First-principles data

PET-OMat-S+D3(BJ) (machine-learned potential) gives Pb on the Sb site (6-fold site) in LaSb5O12 in R-3m, #166 (1 in 10) a substitution energy of 3.46 eV. PBEsol gives Zn substituting for Al (8-fold site) in HfNi4Al3 in R-3m (1 in 12) a substitution energy of 0.82 eV. HSE06+D3(BJ) gives N on the S site in ZrSn2S6 in P-31m, #162 (1 in 18) (remark: doubtful: it includes the strain energy of another functional's geometry) a substitution energy of 3.16 eV. r2SCAN gives Ir on the vanadium site in kagome-staircase Ni3V2O8 (1 in 4) a substitution energy of 8.34 eV. PBEsol gives Ga on the Sn site (next to 1 Ge and 3 Sn) in Sn5Ge7 in P3, #143 (1 in 15) a substitution energy of -0.11 eV. r2SCAN predicts that As on the O site (2-fold site) in Ba5Cr5O14 in P-3m1, #164 (1 in 14) (remark: not the ground state) has a substitution energy of 4.71 eV. PET-OMat-S (machine-learned potential) gives Pd on the Rh site in C15 PuRh2 (1 in 16) a substitution energy of -0.13 eV. r²SCAN+rVV10+SOC predicts that Zn on the Cu site (6-fold site) in LaCu7O12 in Im-3, #204 (1 in 14) (remark: doubtful: it includes the strain energy of another functional's geometry) has a substitution energy of -1.28 eV. HSE06 predicts that P substituting for N (next to 2 Al and 2 Sc) in Sc5Al3N8 in P-4 (1 in 16) has a substitution energy of 2.63 eV. r2SCAN predicts that Cd on the Mg site in CaMgLaAg in P4mm, #99 (1 in 8) has a substitution energy of -0.56 eV. PET-OMat-S (machine-learned potential) predicts that In on the Zn site in MgSc4ZnO8 in R3m, #160 (1 in 4) has a substitution energy of 0.11 eV. r²SCAN+D3(BJ)-ATM predicts that S on the As site (next to 1 Al and 3 Ga) in Ga2Al2AsSb3 in Pm, #6 (1 in 4) (remark: doubtful) has a substitution energy of 0.24 eV. LDA gives Pb substituting for In in In2GaAsSb2 in I-4m2 (1 in 10) (remark: doubtful: it includes the strain energy of another functional's geometry) a substitution energy of 0.75 eV. PBEsol gives Sn on the Ga site (12-fold site) in IrGa2 in P-62m, #189 (1 in 18) a substitution energy of 0.91 eV. r2SCAN gives W on the Bi site (9-fold site) in Ca5Bi3O in Fmmm, #69 (1 in 12) a substitution energy of 7.48 eV. HSE06+D3(BJ) gives Pb on the Sn site (site 2 of 3) in VSn3S6Se2 in P2/m, #10 (1 in 6) (remark: doubtful: it includes the strain energy of another functional's geometry) a substitution energy of 1.30 eV. HSE06 gives Al substituting for Mg in MgVO3 in Cmcm (1 in 6) (remark: doubtful: it includes the strain energy of another functional's geometry) a substitution energy of 0.39 eV. r2SCAN gives Cu on the Fe site in FeCo3Ga2 in P4/mmm, #123 (1 in 4) (remark: doubtful: the cells may be in different spin or electronic states, so their differences needn't come from the stated change) a substitution energy of 1.43 eV. r²SCAN+SOC gives Sn substituting for Ge (next to 4 Ge and 4 Hf) in HfAgGe2 in P4/nmm (1 in 16) (remark: doubtful: it includes the strain energy of another functional's geometry) a substitution energy of 0.35 eV. PBEsol gives Rh substituting for Co in Nb3Co in Pm-3n (1 in 8) a substitution energy of -0.85 eV. TM predicts that Pd substituting for Ge (site 2 of 2) in 4H-Ge in P63/mmc (1 in 32) (remark: doubtful: it includes the strain energy of another functional's geometry) has a substitution energy of 0.80 eV. r²SCAN+SOC predicts that Bi substituting for Ge (5-fold site) in La3Pd4Ge4 in C2/m (1 in 12) (remark: doubtful: it includes the strain energy of another functional's geometry) has a substitution energy of 0.68 eV. r2SCAN predicts that Ni substituting for Cu in La2Pd3CuAl4 in P-4m2 (1 in 4) has a substitution energy of -0.26 eV. LDA gives I on the Te site (next to 3 Ga) in a sheet of In2Ga4Te3S3 (1 in 9) (remark: doubtful: it includes the strain energy of another functional's geometry) a substitution energy of 0.41 eV.